Relaxed structures from a DFT study of a free-standing 0.6 nm diameter [110] nanowire of TiAl (P4/mmm); indices of the four-atom cell, 5 atoms per repeat

They can include metastable forms, forms that only their symmetry keeps from distorting, and reference structures, such as a clean host or a free molecule. Many lattices were held, and may come from another functional.

A wire (3 Al and 2 Ti atoms, spin-polarized), relaxed in r2SCAN:
5
Lattice="2.8119 0 0 0 16.6 0 0 -8.3 14.376" pbc="T F F"
Al 0 3.567 5.598
Al 0 6.357 5.613
Ti 1.406 2.321 7.611
Ti 1.406 4.949 7.556
Al 0 3.556 9.563
